Computed values

Within HSE06, C12H14N8S2 in C2/c is found to have a theoretical smallest direct gap of 4.74 eV and a theoretical band gap including spin-orbit coupling of 4.74 eV. Within GW (G₀W₀@r²SCAN), TlSmSe2 in R-3m (remark: 4f levels left out) is found to have a theoretical smallest direct gap of 3.22 eV, a Z factor at the valence band edge of 0.79, a quasiparticle weight at the conduction band minimum of 0.79, a theoretical band gap including spin-orbit coupling of 2.23 eV and a theoretical minimum vertical band gap in the presence of SOC of 3.05 eV.